Simulation summary

amorphous In-Ga mixed oxide with a molar In-to-Ga ratio of 1:5, O atom (neighbours Ga at 1.81 Å (which has 4 O), In at 2.13 Å (5 O), In at 2.13 Å (6 O); 2.44 Å from the defect) at interstitial H (charge 0; as H on metal; nearest metals Ga at 2.2 Å, In at 2.8 Å, Ga at 2.8 Å, Ga at 3.0 Å and Ga at 3.1 Å) / LAK on r2SCAN geometries (remark: a learned potential made the glass; the structure isn't a minimum in HSE06; this form is never the stable one in HSE06) / oxygen-17 isotropic hyperfine coupling (HFC) -31.9 MHz / principal ¹⁷O hyperfine coupling constant of smallest magnitude -16.9 MHz / intermediate-magnitude principal component of the oxygen-17 hyperfine interaction -17.2 MHz / oxygen-17 principal hyperfine parameter A of largest magnitude -61.5 MHz
clean Ru(0001) surface, reaction [CHO2]* + HfCl4 → Cl* + [CHO2]HfCl3* at a full inhibitor layer of HCOOH (bound by HCOOH → CHO2* + ½ H2; 7.6 per nm²), less one molecule per cell,, surface cell area 1.57 nm², p = 10 Pa / transition-state theory on rev-vdW-DF2//r2SCAN+rVV10 (remark: not checked against measurements; the product can fall back, so it assumes a further step that takes 1 s; with estimated vibrations) / common logarithm of the net per-site reaction rate in s⁻¹ at 150 °C, competition from other reactions ignored -3.4 / common logarithm of the net per-site reaction rate in s⁻¹ at 250 °C, competition from other reactions ignored -2.8 / common logarithm of the net per-site reaction rate in s⁻¹ at 350 °C, competition from other reactions ignored -3.1
free pair of neutral hydrogen and iodine atoms, lowest-lying state found, central collision (b = 0), energy in the centre-of-mass frame / scalar-relativistic ωB97M-V (remark: not checked against measurements) / r_min at 1000 eV 0.2083 Å / r_min at 3000 eV 0.1112 Å
S-substitutional P in freestanding ML 1T-HfS2 / r2SCAN+rVV10 (remark: a lower bound, as the guest's own compounds aren't counted; not checked against measurements) / formation energy of the neutral defect under Hf-rich conditions, with P from black P 0.51 eV / formation energy of the neutral defect under S-rich conditions, with P from black P 3.11 eV